Calculated properties

a-Si₂N₂O, reaction Si-N + H2O → Si-OH + H-N of one molecule with one Si-N bond, at one 1.75 Å bond picked as typical, with the attacked Si bonded to 1 O and 3 N, and the leaving N to 3 Si at angles of 87° and 134° to the bond | r2SCAN+rVV10 (remark: barely checked against measurements; a learned potential made the glass; probably about 0.2 eV too low, to judge by coupled cluster on molecules; the attacked bond doesn't fully break) | TS energy (relative to the isolated molecule and bare glass): 2.46 eV
rutile TiO2 with 1 Ge for Ti in 8 formula units, (110) film clamped to the lattice of IrO2, space group Cm, the ideal rutile cell's axes a ≤ b | PBEsol on r2SCAN+rVV10 geometries (remark: not checked against measurements; for one orientation of the dopants) | average Born effective charge of Ti along the a axis: 6.20 e | average Z*_bb(Ti): 6.20 e | mean Born effective charge Z*_cc of Ti: 6.51 e | average Born effective charge of Ge along the a axis: 5.01 e | average Z*_bb(Ge): 5.01 e | mean Born effective charge Z*_cc of Ge: 5.37 e
gaseous Co(allyl)(CO)3, name: (allyl)tricarbonylcobalt | ωB97X-D3(BJ) | stockholder (Hirshfeld) charge on Co: -0.02 e | net charge on the allyl group from Hirshfeld population analysis: 0.01 e | Hirshfeld charge on each CO ligand: 0.00 e
CH3CH2CHC adsorbed on Al/Ni-terminated NiAl(110) | optB88-vdW//rev-vdW-DF2 (remark: the same calculation in rev-vdW-DF2 missed its lab check) | formation energy with CH₄(g) and H₂(g) as reference states: 3.64 eV
monoclinic ZrO₂ of space group P21/c doped with Y (12.5% of cation sites) and Ce (6.25% of cation sites), compensated by vacancies on 3.12% of O sites, stress-free, one quasi-random Zr26Y4Ce2O62 cell | r2SCAN+rVV10 (remark: not checked against measurements) | bulk modulus K (VRH): 180 GPa | shear modulus G (VRH): 77 GPa
a free-standing (110) film of 8 cation layers cut from polar orthorhombic (Pca21) HfO2, polar axis c, with 3 HCl taken up on each face per 36 Å² cell | one-shot HSE06 on r2SCAN+rVV10 orbitals and geometries (remark: this method missed its lab check; some molecules are loosely bound and turn easily; sensitive to the arrangement of H; the k-mesh can miss a band edge) | depth of the bulk valence band maximum below the higher of the two surface vacuum levels: 9.45 eV | ionization energy from the bulk VBM at the surface with the lower vacuum level: 9.28 eV
Al in place of one Ir atom 2.3 Å below the Al/Ir-terminated IrAl(110) surface | rev-vdW-DF2 (remark: this method missed its lab check on pure metals) | E_sub (Al replacing Ir, solid Al and Ir as references): 1.09 eV | energy change on moving the impurity to this site from an equivalent site 4.4 Å below the surface: -0.76 eV
amorphous In-Ga oxide (In:Ga = 1:2), O atom (bonded to 1 In and 2 Ga; 3.69 Å from the defect) at an O vacancy holding one H (charge -1; as H on metal; the missing O was bonded to 2 In and 1 Ga; nearest metals Ga at 1.5 Å, In at 2.0 Å, In at 2.4 Å, Ga at 3.0 Å and Ga at 3.4 Å) | DFT-r2SCAN (remark: such values missed their lab check; a learned potential made the glass; metals trap two of the electrons, and in HSE06 such forms are almost never as stable as charge +1) | ¹⁷O quadrupole coupling constant (C_Q): 4.67 MHz | quadrupole asymmetry parameter η: 0.51
an isolated pair of neutral Fe and I atoms, lowest electronic state found | scalar-relativistic r2SCAN | energy of the highest occupied orbital at an internuclear distance of 0.3 Å: -3.15 eV | energy of the highest occupied orbital at an internuclear distance of 0.35 Å: -4.62 eV | energy of the highest occupied orbital at an internuclear distance of 0.4 Å: -5.77 eV | energy of the highest occupied orbital at an internuclear distance of 0.45 Å: -6.88 eV | energy of the highest occupied orbital at an internuclear distance of 0.5 Å: -6.02 eV | energy of the highest occupied orbital at an internuclear distance of 0.6 Å: -5.83 eV
tetragonal GeSi₃ (P4̄m2), Ga replacing Si (GaSi), an ordered alloy, on the 2g site with 2 Si + 2 Ge neighbours at a mean 2.38 Å | r2SCAN with HSE06 band edges + a hydrogenic model with r2SCAN's band mass (remark: this method missed its lab check) | (0/−) level relative to the valence band maximum: 0.03 eV | (0/−) level's depth below the conduction band minimum: 0.90 eV
bare Ir(111), Cl atom (bonded to 3 Ir of the surface) of the adsorbed product of the step TaCl5 → TaCl4* + Cl*, coverage 0.98 per nm² | PBEsol ΔSCF on r2SCAN+rVV10 geometries (remark: not checked against measurements; the product may have lower forms) | Cl 2p3/2 binding energy shift relative to the average over inequivalent Cl atoms bonded to Ta in gas-phase TaCl₅, with the adsorbate-free surface's work function added: -1.47 eV
the gas-phase reaction CH3CH(CH3)NCCHNC(CH3)CH3 → CH3C(CH3)NCHCN + CH3CHCH3 | CCSD(T)//PBE0-D3(BJ) (remark: not checked against measurements) | ΔH_rxn at 298 K: 186.1 kJ/mol